{"compound": "In2Au", "system": "(111) surface slab, roughly 11 Å in thickness, outermost In sites occupied by Sn", "method": "DFT (PBE)", "WF [eV]": 4.11}
{"compound": "TaTiC2 (110) surface", "space_group": "P4/mmm, No. 123", "system": "film thickness 13.3 Å", "method": "optB88-vdW", "remark": "doubtful: it includes the strain energy of another functional's geometry", "surface energy σ [J/m²]": 1.87}
{"compound": "LT-PtTiGe", "system": "neutral Ti_i center, 48-site supercell", "method": "DFT (LDA)", "remark": "doubtful: the moment doesn't fit the electron count, so bands are partly filled on this k-mesh", "net μ_spin per cell [μB]": 2.218, "largest atomic spin magnetic moment [μB]": 0.905}
{"compound": "TaVC2 (11-20) surface", "space_group": "R-3m, No. 166", "system": "film thickness 6.2 Å", "method": "PET-MAD-S 1.6 (machine-learned potential)", "surface energy σ [J/m²]": 3.46}
{"compound": "Ti4CN3", "space_group": "R-3m, No. 166", "method": "DFT (PBEsol)", "lattice parameter a [Å]": 2.989, "c [Å]": 29.32}
{"compound": "HfZr2N3", "space_group": "P2/m", "system": "neutral N interstitial, 24-atom cell", "method": "DFT (PBE)", "density of states N(E) averaged over approximately EF ± 0.4 eV [states/eV per atom]": 0.268}
{"compound": "Mg3BrCl5", "system": "two-dimensional (2D) nanosheet", "method": "PW91", "CBM depth below vacuum [eV]": 2.40}
{"compound": "Al2S3", "space_group": "R-3c", "method": "r²SCAN+rVV10", "ΔHf [eV/atom]": -1.30, "experimental value": "Al2S3 (P61): formation enthalpy -1.501 eV/atom (single crystal, 298 K)"}